## RhSi₂O₁₃P₃ (P321, trigonal)
DFT (r2SCAN) results
ε∞: 2.72
vibrational part of the static dielectric constant: 2.12
refractive index: 1.65
Δn: 0.041
normal-incidence reflectivity from ε∞: 0.060
electronic dipole polarizability: 21.7 Å³ per formula unit

## TlBa2(OH)7 (C2/c)
hybrid DFT (HSE06) results
ε∞: 2.90
refractive index: 1.70
Δn: 0.032
normal-incidence reflectivity from ε∞: 0.068
electronic dipole polarizability: 18.8 Å³ per formula unit